Simulation summary

amorphous InGaZnO4 (cooled at 3 K/ps), Zn atom (bonded to 4 O; 3.16 Å from the defect) at an O vacancy holding one H (charge +1; as H on metal; the missing O was bonded to 2 Ga and 1 Zn; nearest metals Ga at 1.8 Å, Ga at 2.0 Å, Zn at 2.7 Å, Zn at 2.9 Å and Zn at 3.2 Å); r2SCAN (remark: such values missed their lab check; a learned potential made the glass); C_Q (e²qQ/h) of ⁶⁷Zn -18.7 MHz; EFG asymmetry parameter η 0.74